Computed values

Within PBEsol (partly with r2SCAN force constants) + T-matrix and Boltzmann transport, Mn on Ga's site in wurtzite GaN [P63mc] (charge -1, 5 unpaired electrons, no free-carrier scattering, 1e20 defects/cm³) (remark: the same calculation in r2SCAN missed its lab check on dopants that give free carriers; the defect's scattering is probably a little low; leaves out scattering by the defect's spin or reorientation) is found to have an avg. phonon-defect scattering rate (ΔIFC only, f = 1 THz) of 0.047 ns⁻¹, an avg. phonon-defect scattering rate (ΔIFC only, f = 1.5 THz) of 0.24 ns⁻¹, an avg. phonon-defect scattering rate (ΔIFC only, f = 2 THz) of 0.83 ns⁻¹, an avg. phonon-defect scattering rate (ΔIFC only, f = 3 THz) of 7.2 ns⁻¹, an avg. phonon-defect scattering rate (ΔIFC only, f = 4 THz) of 64 ns⁻¹ and an avg. phonon-defect scattering rate (ΔIFC only, f = 6 THz) of 42 ns⁻¹. The reaction Si-Si + HF → Si-F + H-Si of one molecule with one Si-Si bond in hydrogenated amorphous SiC with 42 atomic percent hydrogen (simulated as Si40C44H60) (at one 2.47 Å bond picked for a low transition state, with the attacked Si bonded to 3 C and 1 Si, and the leaving Si to 3 C and 1 Si at angles of 101°, 110° and 119° to the bond, at the transition state) was studied in r2SCAN+rVV10 (remark: the glass is a bond-switching model; other bonds change too), where its imaginary vibrational frequency with the remaining glass atoms frozen equals 869 1/cm, its attacked silicon to leaving silicon distance equals 2.87 Å, its distance of the molecule's fluorine atom from the attacked silicon atom equals 2.33 Å, its distance between the F of the molecule and the transferred H equals 1.27 Å and its r(leaving Si···transferred H) equals 1.76 Å.